DFT results

α-cristobalite SiO₂(101) surface with 4.9 single silanol groups per nm², band of the C-C stretch of CH3 bonded to C (one mode per cell) at the reacting site after the step O-SiMe3* + ZnEt2 → O-ZnEt* + SiMe3Et (earlier: SiMe3(NMe2) binds at O-H and loses NMe2 as HNMe2), computational cell 1.6 nm² in area
functional: PBEsol
remark: the product may have lower forms
average length of the stretching bonds: 1.528 Å

OH-covered monoclinic HfO₂(-111) (2.3 terminal OH nm⁻², 2.3 bridging OH nm⁻²), band of the O-H stretch of OH bonded to Hf (one mode per cell) at the reacting site before the step O-H* + MoOCl4 → O-MoOCl3* + HCl, computational cell 1.3 nm² in area
functional: PBEsol
remark: other bonds also changed, which the equation doesn't show
average length of the stretching bonds: 0.972 Å

hydroxylated α-Al2O3(0001), with 15.3 bridging OH per nm², band of the symmetric C-H stretch of CH3 bonded to N (2 modes per cell) at the reacting site before the step O-H* + O-SiMe2(NMe2)* → (O)2SiMe2* + HNMe2 (earlier: SiMe2(NMe2)2 binds at O-H and loses NMe2 as HNMe2), 1.4 nm² cell
functional: rev-vdW-DF2
average length of the stretching bonds: 1.110 Å

Ge(100)-(2×1) with 0.5 ML SH and 0.5 ML H (one of each on every dimer, SH all on one side of the row), band of the S-H stretch of weakly hydrogen-bonded SH bonded to Ge (one mode per cell) at the reacting site before the step S-H* + SiMe3(NMe2) → S-SiMe3* + HNMe2, computational cell 1.3 nm² in area
functional: PBEsol
average length of the stretching bonds: 1.367 Å

amorphous Si₃N₄ surface terminated with 4.3 NH₂ and 4.3 NH groups per nm², band of the antisymmetric N-H stretch of hydrogen-bonded NH2 bonded to Si (one mode per cell) at the reacting site before the step N-H* + HfCl4 → N-HfCl3* + HCl, computational cell 1.2 nm² in area
functional: rev-vdW-DF2
remark: one small patch, and a learned potential made the glass
average length of the stretching bonds: 1.017 Å

OH/H-terminated GaAs(110) (one OH on each surface Ga, one H on each surface As), band of the Ga-O stretch of OH bonded to Ga (4 modes per cell) at the reacting site after the step O-H* + MoO2Cl2 → O-MoO2Cl* + HCl, computational cell 1.4 nm² in area
functional: r2SCAN+rVV10
remark: the product may have lower forms
average length of the stretching bonds: 1.817 Å
interatomic force constant along the bond axis, from the Cartesian Hessian: 17.5 eV/Å²

Si(100)-(2×1):H with one H bonded to each Si of every dimer, band of the Si-H stretch of SiH bonded to three Si (5 modes per cell) at the reacting site before the step Si-H* + MoOCl4 → Si-MoOCl3* + HCl, computational cell 1.2 nm² in area
functional: r2SCAN+rVV10
average length of the stretching bonds: 1.493 Å
interatomic force constant along the bond axis, from the Cartesian Hessian: 16.1 eV/Å²

amorphous InGaZnO₄ surface carrying 6.9 × 10¹⁴ OH/cm², band of the W-O stretch of O bonded to Ga and W (mixed with the Ga-O stretch of O bonded to Ga and W; one mode per cell) at the reacting site after the step O-H* + WF6 → O-WF5* + HF, computational cell 1.2 nm² in area
functional: rev-vdW-DF2
remark: one small patch, and a learned potential made the glass; the product may have lower forms
average length of the stretching bonds: 1.808 Å